rSCAN gives a neutral Cd vacancy in Mg2CdO3 (space group I4/mmm) (30-atom cell) a total spin magnetic moment of the cell of 2 Bohr magnetons and a maximum spin magnetic moment on a single atom of 0.244 Bohr magnetons. HSE06 predicts that Cd₆S₃Se₂Te (space group P3m1) has a calculated widest gap in the density of states around E_F of 0.661 eV and a calculated E_LUMO − E_HOMO of 0.661 eV. GGA-PBEsol gives La₂OSeS (space group Pmn2₁) a theoretical density of 5.767 g/cm3, an average nearest-neighbor distance of 2.581 Å, a length of lattice vector a of 4.097 Å, a unit-cell edge length b of 15.91 Å, a cell parameter along the c axis of 7.152 Å and an average distance from S to its 3 nearest neighbors of 2.853 Å. LDA gives AlGaNP (space group P3m1) (remark: doubtful: it includes the strain energy of another functional's geometry) a formation energy of -0.50 eV atom⁻¹.